Simulation summary

crystal	symmetry	system	theory	result	observed
Ca₂P	R-3m	-	GGA-PBEsol	unit-cell parameter a 4.162 Å; c 20.13 Å; density 1.834 g/cc; average nearest-neighbor distance 2.806 Å; shortest interatomic distance d_min 2.806 Å	-
Pt₂NiCuAl₄	Amm2	-	GGA-PBE	unit-cell parameter a 3.152 Å; unit cell dimension b 5.928 Å; c 11.79 Å; density 9.353 g/cc; average nearest-neighbor distance 2.580 Å; average distance between Cu and its 14 nearest neighbours 2.795 Å	-
Ta3NiSi4	Pm	As substituting for Si (next to 2 Ni, 3 Si and 4 Ta), 12.5% As	GGA-PBEsol	unit-cell parameter a 4.918 Å; unit cell dimension b 3.775 Å; c 6.408 Å; mean distance between the dopant and its 9 nearest neighbours 2.590 Å; ΔV/V (per-atom volumes) 1.477 %	-
silicon (Si)	P-1	-	GGA-PBEsol	unit-cell parameter a 3.849 Å; unit cell dimension b 6.330 Å; c 7.170 Å	-
K₂TaNbO₆	Fm-3m	titanium incorporated on the tantalum sublattice, 1 of 4 replaced	GGA-PBE	unit-cell parameter a 8.043 Å; mean distance between the dopant and its 6 nearest neighbours 2.020 Å; ΔV/V (per-atom volumes) -0.397 %	-
Ge₅Si₇	P3m1	aluminum incorporated on the silicon sublattice (site 4 of 7), 1 of 21 replaced	GGA-PBE	unit-cell parameter a 3.968 Å; c 19.34 Å; mean distance between the dopant and its 4 nearest neighbours 2.470 Å; ΔV/V (per-atom volumes) 0.706 %	-
InGaSeTe	-	two-dimensional (2D) nanosheet	GGA-PBEsol	unit-cell parameter a 4.005 Å; average nearest-neighbor distance 2.618 Å; z_max − z_min of the atomic positions 5.203 Å; average distance between Ga and its 4 nearest neighbours 2.562 Å	-
1T-titanium diselenide	P-3m1	-	PBE+D3(BJ)	unit-cell parameter a 3.483 Å; c 5.863 Å	a = 3.535, c = 6.004 Å (octahedral)
MoRu3	P63/mmc	-	r²SCAN	unit-cell parameter a 5.461 Å; c 4.328 Å	-
hafnium orthosilicate (HfSiO₄)	P-6m2	nitrogen incorporated on the oxygen sublattice (next to 1 Si), 1 of 24 replaced	GGA-PBEsol	unit-cell parameter a 5.829 Å; c 9.440 Å; ⟨d_NN⟩ at the dopant site 1.705 Å; ΔV/V (per-atom volumes) 0.616 %	-
Cd₄SSeTe₂	R3m	-	r²SCAN	unit-cell parameter a 4.443 Å; c 43.57 Å	-
α-BeI2	Ibam	B substituting for Be, 10% B	PBE+D3(BJ)	unit-cell parameter a 5.908 Å; unit cell dimension b 11.22 Å; c 5.975 Å; mean distance between the dopant and its 4 nearest neighbours 2.394 Å; ΔV/V (per-atom volumes) -0.144 %	-
HfSSe	P3m1	with +1.5% equibiaxial strain applied parallel to (0001)	PBE+D3(BJ)	unit-cell parameter a 3.715 Å; c 5.899 Å	-
BaTi₂As₂O	P4/mmm	nitrogen incorporated on the oxygen sublattice, 1 of 4 replaced	GGA-PBEsol	unit-cell parameter a 4.020 Å; c 7.161 Å; mean distance between the dopant and its 4 nearest neighbours 1.983 Å; ΔV/V (per-atom volumes) -0.397 %	-
orthorhombic platinum silicide	Pnma	antimony incorporated on the silicon sublattice, 12.5% Sb-doped	GGA-PBEsol	unit-cell parameter a 5.735 Å; unit cell dimension b 3.648 Å; c 5.969 Å; mean distance between the dopant and its 8 nearest neighbours 2.760 Å; ΔV/V (per-atom volumes) 4.828 %	-
Al4TeSeS2	-	sheet	r²SCAN	unit-cell parameter a 3.753 Å; unit cell dimension b 6.455 Å; z_max − z_min of the atomic positions 5.157 Å	-
BaMg₄La	F-43m	-	GGA-PBEsol	unit-cell parameter a 8.937 Å	-
CdSn₅O₆	Pmm2	sulfur incorporated on the oxygen sublattice (site 1 of 4), 1 of 12 replaced	r2SCAN+D3(BJ)	unit-cell parameter a 3.496 Å; unit cell dimension b 12.65 Å; c 4.843 Å; mean distance between the dopant and its 4 nearest neighbours 2.717 Å; ΔV/V (per-atom volumes) 5.275 %	-
WMoSe₄	P-1	antimony incorporated on the molybdenum sublattice, 1 of 4 replaced	PBE+D3(BJ)	unit-cell parameter a 3.361 Å; unit cell dimension b 5.840 Å; c 13.03 Å; mean distance between the dopant and its 6 nearest neighbours 2.676 Å; ΔV/V (per-atom volumes) 4.193 %	-
Cd₂SnS₂Se	I4mm	gallium incorporated on the tin sublattice, 1 of 5 replaced	GGA-PBEsol	unit-cell parameter a 3.917 Å; c 16.79 Å; mean distance between the dopant and its 6 nearest neighbours 2.569 Å; ΔV/V (per-atom volumes) -1.620 %	-
SiGe₃	P-4m2	arsenic incorporated on the silicon sublattice, 1 of 8 replaced	GGA-PBEsol	unit-cell parameter a 3.982 Å; c 5.621 Å; mean distance between the dopant and its 4 nearest neighbours 2.506 Å; ΔV/V (per-atom volumes) 1.255 %	-
YBi₂O₄Cl	P4/mmm	tin incorporated on the bismuth sublattice, 1 of 8 replaced	GGA-PBE	unit-cell parameter a 3.893 Å; c 9.033 Å; mean distance between the dopant and its 4 nearest neighbours 2.141 Å; ΔV/V (per-atom volumes) -0.690 %	-
Mo₃S₄SeTe	Cm	bromine incorporated on the sulfur sublattice (site 1 of 4), 1 of 20 replaced	r2SCAN+D3(BJ)	unit-cell parameter a 13.14 Å; unit cell dimension b 3.258 Å; c 9.958 Å; mean distance between the dopant and its 3 nearest neighbours 2.591 Å; ΔV/V (per-atom volumes) 1.097 %	-
hexagonal lithium peroxide	-	nitrogen incorporated on the oxygen sublattice, 1 of 16 replaced	GGA-PBE	unit-cell parameter a 3.167 Å; c 7.714 Å; ⟨d_NN⟩ at the dopant site 1.432 Å; ΔV/V (per-atom volumes) 0.968 %	-